DFT results

Task: estimate the transition-state theory on PBE0-D3(BJ) result for the gas-phase reaction MoCp2H2 + NH3 → MoCp2H(NH2) + H2 (remark: not checked against measurements; the barrier from the reactants' complex may be much higher).
Answer: decadic logarithm of the rate per molecule (s⁻¹) at T = 200 °C with 100 Pa of the co-reactant -25.4, decadic logarithm of the rate per molecule (s⁻¹) at T = 300 °C with 100 Pa of the co-reactant -20.4 and decadic logarithm of the rate per molecule (s⁻¹) at T = 400 °C with 100 Pa of the co-reactant -16.8

Q: What does transition-state theory on ωB97M(2)//PBE0-D3(BJ) give for the gas-phase reaction MgMe2 + NH3 → MgMe(NH2) + CH4 (remark: not checked against measurements; the barrier from the reactants' complex may be much higher)?
A: The decadic logarithm of the rate per molecule (s⁻¹) at T = 200 °C with 100 Pa of the co-reactant is 1.0, the decadic logarithm of the rate per molecule (s⁻¹) at T = 300 °C with 100 Pa of the co-reactant is 1.5 and the decadic logarithm of the rate per molecule (s⁻¹) at T = 400 °C with 100 Pa of the co-reactant is 1.8.

Q: What does transition-state theory on ωB97M(2)//PBE0-D3(BJ) give for the gas-phase reaction Te(OiPr)2 + NH3 → Te(NH2)(OiPr) + iPrOH (remark: not checked against measurements; the barrier from the reactants' complex may be much higher)?
A: The decadic logarithm of the rate per molecule (s⁻¹) at T = 200 °C with 100 Pa of the co-reactant is -7.5, the decadic logarithm of the rate per molecule (s⁻¹) at T = 300 °C with 100 Pa of the co-reactant is -5.8 and the decadic logarithm of the rate per molecule (s⁻¹) at T = 400 °C with 100 Pa of the co-reactant is -4.6.

Task: estimate the transition-state theory on PBE0-D3(BJ) result for the gas-phase reaction Si(nPr)(OMe)3 + NH3 → Si(NH2)(OMe)3 + C3H8 (remark: not checked against measurements; the barrier from the reactants' complex may be much higher).
Answer: decadic logarithm of the rate per molecule (s⁻¹) at T = 200 °C with 100 Pa of the co-reactant -21.1, decadic logarithm of the rate per molecule (s⁻¹) at T = 300 °C with 100 Pa of the co-reactant -17.1 and decadic logarithm of the rate per molecule (s⁻¹) at T = 400 °C with 100 Pa of the co-reactant -14.3

Q: What does transition-state theory on PBE0-D3(BJ) give for the gas-phase reaction Rh(MeCp)(CO)2 + NH3 → Rh(NH2)(CO)2 + MeCpH (remark: not checked against measurements; the saddle lies below the separated products; the barrier from the reactants' complex may be much higher)?
A: The decadic logarithm of the rate per molecule (s⁻¹) at T = 200 °C with 100 Pa of the co-reactant is -10.9, the decadic logarithm of the rate per molecule (s⁻¹) at T = 300 °C with 100 Pa of the co-reactant is -8.3 and the decadic logarithm of the rate per molecule (s⁻¹) at T = 400 °C with 100 Pa of the co-reactant is -6.7.

Q: What does transition-state theory on ωB97M(2)//PBE0-D3(BJ) give for the gas-phase reaction TiCp(OMe)3 + HF → TiF(OMe)3 + CpH (remark: not checked against measurements; the barrier from the reactants' complex may be much higher)?
A: The decadic logarithm of the rate per molecule (s⁻¹) at T = 200 °C with 100 Pa of the co-reactant is -3.7, the decadic logarithm of the rate per molecule (s⁻¹) at T = 300 °C with 100 Pa of the co-reactant is -2.6 and the decadic logarithm of the rate per molecule (s⁻¹) at T = 400 °C with 100 Pa of the co-reactant is -1.8.

Task: estimate the transition-state theory on ωB97M(2)//PBE0-D3(BJ) result for the gas-phase reaction BiCl3 + H2O → BiCl2(OH) + HCl (remark: not checked against measurements; the saddle lies below the separated products; the barrier from the reactants' complex may be much higher).
Answer: decadic logarithm of the rate per molecule (s⁻¹) at T = 200 °C with 100 Pa of the co-reactant -1.3, decadic logarithm of the rate per molecule (s⁻¹) at T = 300 °C with 100 Pa of the co-reactant -0.6 and decadic logarithm of the rate per molecule (s⁻¹) at T = 400 °C with 100 Pa of the co-reactant 0.0

Q: What does transition-state theory on ωB97M(2)//PBE0-D3(BJ) give for the gas-phase reaction SiHCl3 + NH3 → SiHCl2(NH2) + HCl (remark: not checked against measurements; the barrier from the reactants' complex may be much higher)?
A: The decadic logarithm of the rate per molecule (s⁻¹) at T = 200 °C with 100 Pa of the co-reactant is -3.8, the decadic logarithm of the rate per molecule (s⁻¹) at T = 300 °C with 100 Pa of the co-reactant is -2.7 and the decadic logarithm of the rate per molecule (s⁻¹) at T = 400 °C with 100 Pa of the co-reactant is -1.9.

Task: estimate the transition-state theory on ωB97M-V//PBE0-D3(BJ) result for the gas-phase reaction Rh(thd)3 + NH3 → Rh(NH2)(thd)2 + Hthd (thd: 2,2,6,6-tetramethyl-3,5-heptanedionato) (remark: not checked against measurements; the saddle lies below the separated products; a lower saddle may have been missed; the barrier from the reactants' complex may be much higher).
Answer: decadic logarithm of the rate per molecule (s⁻¹) at T = 200 °C with 100 Pa of the co-reactant -9.8, decadic logarithm of the rate per molecule (s⁻¹) at T = 300 °C with 100 Pa of the co-reactant -7.7 and decadic logarithm of the rate per molecule (s⁻¹) at T = 400 °C with 100 Pa of the co-reactant -6.1

Q: What does transition-state theory on ωB97M(2)//PBE0-D3(BJ) give for the gas-phase reaction Nb(NMe2)5 + HF → NbF(NMe2)4 + HNMe2 (remark: not checked against measurements; the reactants first form a complex; the barrier from the reactants' complex may be much higher)?
A: The decadic logarithm of the rate per molecule (s⁻¹) at T = 300 °C with 100 Pa of the co-reactant is 6.6 and the decadic logarithm of the rate per molecule (s⁻¹) at T = 400 °C with 100 Pa of the co-reactant is 6.1.

Q: What does transition-state theory on ωB97M(2)//PBE0-D3(BJ) give for the gas-phase reaction ZrMe4 + NH3 → ZrMe3(NH2) + CH4 (remark: not checked against measurements; the barrier from the reactants' complex may be much higher)?
A: The decadic logarithm of the rate per molecule (s⁻¹) at T = 200 °C with 100 Pa of the co-reactant is -0.7, the decadic logarithm of the rate per molecule (s⁻¹) at T = 300 °C with 100 Pa of the co-reactant is 0.1 and the decadic logarithm of the rate per molecule (s⁻¹) at T = 400 °C with 100 Pa of the co-reactant is 0.6.

Task: estimate the transition-state theory on ωB97M-V//PBE0-D3(BJ) result for the gas-phase reaction MoOF3 + SiH4 → Mo(O)HF2 + SiH3F (remark: not checked against measurements).
Answer: decadic logarithm of the rate per molecule (s⁻¹) at T = 200 °C with 100 Pa of the co-reactant -0.1, decadic logarithm of the rate per molecule (s⁻¹) at T = 300 °C with 100 Pa of the co-reactant 0.3 and decadic logarithm of the rate per molecule (s⁻¹) at T = 400 °C with 100 Pa of the co-reactant 0.6

Q: What does transition-state theory on ωB97M(2)//PBE0-D3(BJ) give for the gas-phase reaction MoO2I2 + SiH4 → MoO2HI + SiH3I (remark: not checked against measurements)?
A: The decadic logarithm of the rate per molecule (s⁻¹) at T = 200 °C with 100 Pa of the co-reactant is -10.3, the decadic logarithm of the rate per molecule (s⁻¹) at T = 300 °C with 100 Pa of the co-reactant is -8.0 and the decadic logarithm of the rate per molecule (s⁻¹) at T = 400 °C with 100 Pa of the co-reactant is -6.3.

Task: estimate the transition-state theory on PBE0-D3(BJ) result for the gas-phase reaction Ga(iPr-amd) + H2O → Ga(OH) + HiPr-amd (iPr-amd: N,N'-diisopropylacetamidinato) (remark: not checked against measurements; the saddle lies below the separated products; the reactants first form a complex; the barrier from the reactants' complex may be much higher).
Answer: decadic logarithm of the rate per molecule (s⁻¹) at T = 200 °C with 100 Pa of the co-reactant 3.3, decadic logarithm of the rate per molecule (s⁻¹) at T = 300 °C with 100 Pa of the co-reactant 3.0 and decadic logarithm of the rate per molecule (s⁻¹) at T = 400 °C with 100 Pa of the co-reactant 2.8

Task: estimate the transition-state theory on r2SCAN-D4//PBE0-D3(BJ) result for the gas-phase reaction Mn(iPr-amd)2 + NH3 → Mn(NH2)(iPr-amd) + HiPr-amd (iPr-amd: N,N'-diisopropylacetamidinato) (remark: not checked against measurements; the saddle lies below the separated products; the reactants first form a complex; the barrier from the reactants' complex may be much higher).
Answer: decadic logarithm of the rate per molecule (s⁻¹) at T = 200 °C with 100 Pa of the co-reactant -0.2, decadic logarithm of the rate per molecule (s⁻¹) at T = 300 °C with 100 Pa of the co-reactant 1.6 and decadic logarithm of the rate per molecule (s⁻¹) at T = 400 °C with 100 Pa of the co-reactant 2.9

Q: What does transition-state theory on PBE0-D3(BJ) give for the gas-phase reaction AsBr3 + NH3 → AsBr2(NH2) + HBr (remark: not checked against measurements; the saddle lies below the separated products; the barrier from the reactants' complex may be much higher)?
A: The decadic logarithm of the rate per molecule (s⁻¹) at T = 200 °C with 100 Pa of the co-reactant is -0.8, the decadic logarithm of the rate per molecule (s⁻¹) at T = 300 °C with 100 Pa of the co-reactant is -0.2 and the decadic logarithm of the rate per molecule (s⁻¹) at T = 400 °C with 100 Pa of the co-reactant is 0.3.

Task: estimate the transition-state theory on CCSD(T)//PBE0-D3(BJ) result for the gas-phase reaction LaCp3 + HF → LaCp2F + CpH (remark: not checked against measurements; the saddle lies below the separated products; the reactants first form a complex; the barrier from the reactants' complex may be much higher).
Answer: decadic logarithm of the rate per molecule (s⁻¹) at T = 200 °C with 100 Pa of the co-reactant 4.2, decadic logarithm of the rate per molecule (s⁻¹) at T = 300 °C with 100 Pa of the co-reactant 4.1 and decadic logarithm of the rate per molecule (s⁻¹) at T = 400 °C with 100 Pa of the co-reactant 4.0

Task: estimate the transition-state theory on ωB97M(2)//ωB97M-V result for the gas-phase reaction BiI3 + H2O → BiI2(OH) + HI (remark: not checked against measurements; the saddle lies below the separated products; the barrier from the reactants' complex may be much higher).
Answer: decadic logarithm of the rate per molecule (s⁻¹) at T = 200 °C with 100 Pa of the co-reactant -5.8, decadic logarithm of the rate per molecule (s⁻¹) at T = 300 °C with 100 Pa of the co-reactant -4.3 and decadic logarithm of the rate per molecule (s⁻¹) at T = 400 °C with 100 Pa of the co-reactant -3.2

Task: estimate the transition-state theory on ωB97M(2)//PBE0-D3(BJ) result for the gas-phase reaction W(OtBu)6 + NH3 → W(NH2)(OtBu)5 + tBuOH (remark: not checked against measurements; the barrier from the reactants' complex may be much higher).
Answer: decadic logarithm of the rate per molecule (s⁻¹) at T = 200 °C with 100 Pa of the co-reactant -20.0, decadic logarithm of the rate per molecule (s⁻¹) at T = 300 °C with 100 Pa of the co-reactant -16.3 and decadic logarithm of the rate per molecule (s⁻¹) at T = 400 °C with 100 Pa of the co-reactant -13.7

Q: What does transition-state theory on ωB97M(2)//PBE0-D3(BJ) give for the gas-phase reaction Rh(acac)(C2H4)2 + H2 → RhH(C2H4)2 + Hacac (acac: acetylacetonato) (remark: not checked against measurements; the saddle lies below the separated products; oxidative addition wasn't searched)?
A: The decadic logarithm of the rate per molecule (s⁻¹) at T = 200 °C with 100 Pa of the co-reactant is -9.1, the decadic logarithm of the rate per molecule (s⁻¹) at T = 300 °C with 100 Pa of the co-reactant is -6.7 and the decadic logarithm of the rate per molecule (s⁻¹) at T = 400 °C with 100 Pa of the co-reactant is -5.0.

Task: estimate the transition-state theory on PBE0-D3(BJ) result for the gas-phase reaction AlMe2(OiPr) + H2O → AlMe(OH)(OiPr) + CH4 (remark: not checked against measurements; the reactants first form a complex; the barrier from the reactants' complex may be much higher).
Answer: decadic logarithm of the rate per molecule (s⁻¹) at T = 200 °C with 100 Pa of the co-reactant 3.6, decadic logarithm of the rate per molecule (s⁻¹) at T = 300 °C with 100 Pa of the co-reactant 3.4 and decadic logarithm of the rate per molecule (s⁻¹) at T = 400 °C with 100 Pa of the co-reactant 3.3

Task: estimate the transition-state theory on ωB97M(2)//PBE0-D3(BJ) result for the gas-phase reaction Zr(OtBu)4 + HF → ZrF(OtBu)3 + tBuOH (remark: not checked against measurements; the saddle lies below the separated products; the reactants first form a complex; the barrier from the reactants' complex may be much higher).
Answer: decadic logarithm of the rate per molecule (s⁻¹) at T = 200 °C with 100 Pa of the co-reactant 5.3, decadic logarithm of the rate per molecule (s⁻¹) at T = 300 °C with 100 Pa of the co-reactant 4.5 and decadic logarithm of the rate per molecule (s⁻¹) at T = 400 °C with 100 Pa of the co-reactant 3.9

Q: What does transition-state theory on ωB97M-V//PBE0-D3(BJ) give for the gas-phase reaction Ta(OMe)5 + H2O → Ta(OH)(OMe)4 + MeOH (remark: not checked against measurements; the saddle lies below the separated products; the reactants first form a complex; the barrier from the reactants' complex may be much higher)?
A: The decadic logarithm of the rate per molecule (s⁻¹) at T = 200 °C with 100 Pa of the co-reactant is 3.5, the decadic logarithm of the rate per molecule (s⁻¹) at T = 300 °C with 100 Pa of the co-reactant is 3.2 and the decadic logarithm of the rate per molecule (s⁻¹) at T = 400 °C with 100 Pa of the co-reactant is 3.0.

Task: estimate the transition-state theory on r2SCAN-D4//PBE0-D3(BJ) result for the gas-phase reaction ScMe3 + NH3 → ScMe2(NH2) + CH4 (remark: not checked against measurements; the reactants first form a complex; the barrier from the reactants' complex may be much higher; at the collision or kT/h limit).
Answer: decadic logarithm of the rate per molecule (s⁻¹) at T = 400 °C with 100 Pa of the co-reactant 6.9

Q: What does transition-state theory on ωB97M(2)//PBE0-D3(BJ) give for the gas-phase reaction Pd(dmap)2 + H2O → Pd(OH)(dmap) + Hdmap (dmap: 1-dimethylamino-2-propoxo) (remark: not checked against measurements; the saddle lies below the separated products; the barrier from the reactants' complex may be much higher)?
A: The decadic logarithm of the rate per molecule (s⁻¹) at T = 200 °C with 100 Pa of the co-reactant is -10.1, the decadic logarithm of the rate per molecule (s⁻¹) at T = 300 °C with 100 Pa of the co-reactant is -6.5 and the decadic logarithm of the rate per molecule (s⁻¹) at T = 400 °C with 100 Pa of the co-reactant is -4.0.

Task: estimate the transition-state theory on ωB97M-V//PBE0-D3(BJ) result for the gas-phase reaction Sn(iPr)(NMe2)3 + NH3 → Sn(NH2)(NMe2)3 + C3H8 (remark: not checked against measurements; the barrier from the reactants' complex may be much higher).
Answer: decadic logarithm of the rate per molecule (s⁻¹) at T = 200 °C with 100 Pa of the co-reactant -16.7, decadic logarithm of the rate per molecule (s⁻¹) at T = 300 °C with 100 Pa of the co-reactant -13.3 and decadic logarithm of the rate per molecule (s⁻¹) at T = 400 °C with 100 Pa of the co-reactant -10.9

Q: What does transition-state theory on ωB97M-V//PBE0-D3(BJ) give for the gas-phase reaction Ga(OEt)3 + H2O → Ga(OH)(OEt)2 + EtOH (remark: not checked against measurements; the saddle lies below the separated products; the reactants first form a complex; the barrier from the reactants' complex may be much higher)?
A: The decadic logarithm of the rate per molecule (s⁻¹) at T = 200 °C with 100 Pa of the co-reactant is 6.0, the decadic logarithm of the rate per molecule (s⁻¹) at T = 300 °C with 100 Pa of the co-reactant is 5.4 and the decadic logarithm of the rate per molecule (s⁻¹) at T = 400 °C with 100 Pa of the co-reactant is 5.0.

Q: What does transition-state theory on ωB97M(2)//PBE0-D3(BJ) give for the gas-phase reaction Ti(C5Me5)(OMe)3 + HF → Ti(C5Me5)F(OMe)2 + MeOH (remark: not checked against measurements; the reactants first form a complex; the barrier from the reactants' complex may be much higher)?
A: The decadic logarithm of the rate per molecule (s⁻¹) at T = 200 °C with 100 Pa of the co-reactant is 4.3, the decadic logarithm of the rate per molecule (s⁻¹) at T = 300 °C with 100 Pa of the co-reactant is 3.9 and the decadic logarithm of the rate per molecule (s⁻¹) at T = 400 °C with 100 Pa of the co-reactant is 3.6.

Task: estimate the transition-state theory on ωB97M-V result for the gas-phase reaction Mo(NMe2)4 + HF → MoF(NMe2)3 + HNMe2 (remark: not checked against measurements; the reactants first form a complex; a lower saddle may have been missed; the barrier from the reactants' complex may be much higher).
Answer: decadic logarithm of the rate per molecule (s⁻¹) at T = 300 °C with 100 Pa of the co-reactant 6.4 and decadic logarithm of the rate per molecule (s⁻¹) at T = 400 °C with 100 Pa of the co-reactant 5.8

Task: estimate the transition-state theory on CCSD(T)//PBE0-D3(BJ) result for the gas-phase reaction HfCl4 + H2S → HfCl3(SH) + HCl (remark: not checked against measurements; the barrier from the reactants' complex may be much higher).
Answer: decadic logarithm of the rate per molecule (s⁻¹) at T = 200 °C with 100 Pa of the co-reactant -4.8, decadic logarithm of the rate per molecule (s⁻¹) at T = 300 °C with 100 Pa of the co-reactant -3.4 and decadic logarithm of the rate per molecule (s⁻¹) at T = 400 °C with 100 Pa of the co-reactant -2.3

Q: What does transition-state theory on ωB97M(2)//PBE0-D3(BJ) give for the gas-phase reaction AsH2(tBu) + HF → AsH(tBu)F + H2 (remark: not checked against measurements; the barrier from the reactants' complex may be much higher)?
A: The decadic logarithm of the rate per molecule (s⁻¹) at T = 200 °C with 100 Pa of the co-reactant is -19.8, the decadic logarithm of the rate per molecule (s⁻¹) at T = 300 °C with 100 Pa of the co-reactant is -15.8 and the decadic logarithm of the rate per molecule (s⁻¹) at T = 400 °C with 100 Pa of the co-reactant is -13.0.

Q: What does transition-state theory on PBE0-D3(BJ) give for the gas-phase reaction TiMe4 + H2S → TiMe3(SH) + CH4 (remark: not checked against measurements; the barrier from the reactants' complex may be much higher)?
A: The decadic logarithm of the rate per molecule (s⁻¹) at T = 200 °C with 100 Pa of the co-reactant is -0.4, the decadic logarithm of the rate per molecule (s⁻¹) at T = 300 °C with 100 Pa of the co-reactant is 0.2 and the decadic logarithm of the rate per molecule (s⁻¹) at T = 400 °C with 100 Pa of the co-reactant is 0.7.